Calculations on BaCa3S4 (P4/mmm) with MVS (remark: doubtful) yield a directionally averaged hole effective mass (harmonic mean) of 0.559 mₑ.